## α-cristobalite SiO2(101) slab terminated by 4.9 single Si–OH groups per nm² of surface, etch step (*O)3SiF + HF(g) + H2O(g) → (*O)2SiF2 + *OH + H2O(g) (HF breaking the Si-O back bond, with H2O as the proton's relay; biaxially strained by +2%), A_cell = 1.70 nm²
RPBE//r2SCAN+rVV10 results
remark: not checked against measurements
co-adsorption energy of the two reactant molecules (negative if bound): -0.76 eV
reaction energy from separated reactants to separated products: 0.49 eV
reaction energy E_rxn (separated reactants to separated products, best of the sites sampled): -0.05 eV
energy of reaction from infinitely separated reactants to surface-bound products prior to desorption: 0.13 eV

## fluorinated Ia-3 Y2O3(111) carrying 9.3 F per square nanometre, etch step *YF2 + *O + HF(g) + HF(g) → *YF2-F + *O-H + HF(g) (HF splitting its H-F bond over YF2 and O, with a second HF as the proton's relay), r(Y–O) 2.20, 2.22, 2.28 and 2.33 Å, r(Y–F) 2.29 and 2.38 Å in the initial state, 1.94 nm² cell
rev-vdW-DF2//r2SCAN+rVV10 results
remark: not checked against measurements; the surface has many forms, and lower ones may exist
co-adsorption energy of the two reactant molecules (negative if bound): -1.13 eV
reaction energy from separated reactants to separated products: -1.43 eV
energy of reaction from infinitely separated reactants to surface-bound products prior to desorption: -2.18 eV
desorption energy E_des of the volatile product: 0.75 eV

## amorphous Si3N4 with 4.3 F and 4.3 NH per nm², etch step (*N)SiF3 + HF(g) + H2O(g) → *NH + H2O(g) + SiF4(g) (HF breaking the last Si-N back bond, with H2O as the proton's relay; once the site has reacted with 2 HF), at the Si that starts bonded to F at 1.57, F at 1.57, F at 1.58 and N at 1.68 Å, whose 1.68 Å bond breaks, 1.16 nm² cell
r2SCAN+rVV10 results
remark: not checked against measurements; one patch of a glass that a learned potential made; one site of one small amorphous model; the reference surface relaxed to a lower form; the surface is metastable, as it has a lower form
co-adsorption energy of the two reactant molecules (negative if bound): -1.20 eV

## a-Si2N2O (1.7 NH2 nm⁻², 3.4 OH nm⁻², 3.4 NH nm⁻²), etch step (*NH)2(*O)Si(OH) + HF(g) + HF(g) → (*NH)2(*O)SiF + HF(g) + H2O(g) (HF replacing OH, with a second HF as the proton's relay), central Si with r(Si–O) = 1.62, 1.66 Å and r(Si–N) = 1.70, 1.73 Å before reaction, scissile bond 1.62 Å, A_cell = 1.18 nm²
RPBE//r2SCAN+rVV10 results
remark: not checked against measurements; one patch of a glass that a learned potential made; one site of one small amorphous model; the surface is metastable, as it has a lower form
co-adsorption energy of the two reactant molecules (negative if bound): -0.98 eV

## Si0.5Ge0.5(100)-(2×1), with one H on each dimer atom, etch step (*Ge)(*GeH)(*Si)Si(OH) + H2O(g) + H2O(g) → (*Ge)(*Si)Si(OH)2 + *GeH2 + H2O(g) (H2O breaking the Si-Ge dimer bond, with a second H2O as the proton's relay), at the Si that starts bonded to O at 1.66, Si at 2.36, Ge at 2.40 and Ge at 2.46 Å, whose 2.46 Å bond breaks, 1.22 nm² cell
rev-vdW-DF2//r2SCAN+rVV10 results
remark: not checked against measurements; one random arrangement of the alloy
co-adsorption energy of the two reactant molecules (negative if bound): -0.86 eV
reaction energy from separated reactants to separated products: -0.91 eV
energy of reaction from infinitely separated reactants to surface-bound products prior to desorption: -1.10 eV
desorption energy E_des of the volatile product: 0.19 eV

## hydroxyl-covered α-phase Al2O3(1-102), terminal OH 4.1 nm⁻², bridging OH 4.1 nm⁻², etch step *Al + *OH + HF(g) + NH3(g) → *Al-F + H2O(g) + NH3(g) (HF turning OH into H2O, with NH3 as the proton's relay), A_cell = 1.22 nm²
rev-vdW-DF2//r2SCAN+rVV10 results
remark: not checked against measurements
co-adsorption energy of the two reactant molecules (negative if bound): -2.34 eV
reaction energy from separated reactants to separated products: -0.21 eV
reaction energy E_rxn (separated reactants to separated products, best of the sites sampled): -0.51 eV
energy of reaction from infinitely separated reactants to surface-bound products prior to desorption: -2.75 eV

## (111)-oriented germanium in which every top surface atom carries one H atom, etch step (*Ge)GeF3 + HF(g) + H2O(g) → *GeH + GeF4(g) + H2O(g) (HF breaking the last Ge-Ge back bond, with H2O as the proton's relay; once the site has reacted with 2 HF), A_cell = 1.25 nm²
r2SCAN+rVV10 results
remark: not checked against measurements
co-adsorption energy of the two reactant molecules (negative if bound): -1.03 eV
reaction energy E_rxn (separated reactants to separated products, best of the sites sampled): 0.21 eV

## In2O3(111) (bixbyite, fluorinated, 3.4 bridging F/nm²), etch step *InF2 + *O + HF(g) + H2O(g) → *InF2-F + *O-H + H2O(g) (HF splitting its H-F bond over InF2 and O, with H2O as the proton's relay), A_cell = 1.78 nm²
rev-vdW-DF2//r2SCAN+rVV10 results
remark: not checked against measurements
co-adsorption energy of the two reactant molecules (negative if bound): -1.45 eV
reaction energy from separated reactants to separated products: -0.85 eV
energy of reaction from infinitely separated reactants to surface-bound products prior to desorption: -1.43 eV
desorption energy E_des of the volatile product: 0.58 eV

## (2×1)-reconstructed Si(100) surface with each dimer atom capped by a single Br, etch step (*Si)2(*SiBr)SiBr + H2O(g) + H2O(g) → (*Si)2(*SiBr)Si(OH) + HBr(g) + H2O(g) (H2O replacing Br, with a second H2O as the proton's relay), A_cell = 1.18 nm²
RPBE//r2SCAN+rVV10 results
remark: not checked against measurements
co-adsorption energy of the two reactant molecules (negative if bound): -0.14 eV
reaction energy from separated reactants to separated products: 0.00 eV
energy of reaction from infinitely separated reactants to surface-bound products prior to desorption: -0.05 eV
total desorption energy of the two gaseous products: 0.05 eV